DFT results

the gallium aluminum sulfide Ga7AlS8 (P3m1, no. 156) (+1% biaxial strain in the (0001) plane) was studied in r2SCAN0, where its theoretical energy band gap equals 3.1 eV.
Within HSEsol, Mg5Sn3 intermetallic (P4/mmm, no. 123) (on the lattice of Cd5Sn3) is found to have a theoretical energy band gap of 0.0 eV.
Within r2SCAN+D3(BJ), C4H5N2O3P (P21/c, no. 14) (at 2 GPa) is found to have a theoretical energy band gap of 2.6 eV.
the strontium oxide SrO (P63/mmc, no. 194) (-1% biaxial strain in the (11-20) plane) was studied in DFT-PBEsol, where its hole conductivity effective mass (directional harmonic mean) equals 0.753 m0, its median energy of optical excitations equals 8.272 eV, its strain-induced change in total energy equals 2.202 meV/atom and its mean in-plane stress σ_∥ (positive = tensile) equals -1.973 GPa.
Within MACE-MPA-0 (machine-learned potential), In8B2AsPSb8 (C222) (remark: without LO-TO splitting) is found to have a highest-frequency Γ mode without LO–TO splitting of 366 cm-1.
ZrAg6Al intermetallic (P4/mmm, no. 123) was studied in DFT-PBEsol, where its softest optical mode frequency at q = 0 (negative if unstable) equals -51.28 cm-1.
TiAgAl intermetallic (P63/mmc, no. 194) was studied in DFT-r2SCAN, where its ΔE_f equals -0.2 eV per atom.
Within DFT-PBEsol, TiCu2Al5 intermetallic (I4/mmm, no. 139) is found to have an electronic density of states near the Fermi level (within about 0.2 eV) of 0.370 states/eV per atom, a Voigt–Reuss–Hill shear modulus of 68.81 GPa, an isotropic Young's modulus in the Voigt–Reuss–Hill (VRH) scheme of 173.4 GPa, a C11 of 214.3 GPa, a C12 of 49.58 GPa and a C13 of 98.47 GPa.
Within DFT (LDA), the cesium iron fluoride Cs2FeF6 (P-3m1, no. 164) (spins ferromagnetic) is found to have a theoretical energy band gap of 0.0 eV.
Ag2Cu3NiSn2 (Pm) was studied in DFT-PBEsol, where its ΔE_f equals 0.0 eV per atom.
Within TPSS, the magnesium cadmium oxide MgCd3O4 (Pmmm, no. 47) (+3% biaxial strain in the (001) plane, other dimensions held) is found to have an electronic density of states near the Fermi level (within about 0.2 eV) of 0.102 states/eV per atom.
Within DFT-r2SCAN, the lithium scandium osmium oxide LiSc2OsO6 (P21/c, no. 14) (+1.5% biaxial strain in the (001) plane, other dimensions held) is found to have a highest spin moment of any atom of 2.131 Bohr magnetons, a strain-induced change in total energy of 4.995 meV/atom and a mean in-plane stress σ_∥ (positive = tensile) of 5.068 GPa.